Calculated properties

PBEsol predicts that RhLi7 in Fm-3m has a ρ_calc of 2.073 g cm⁻³.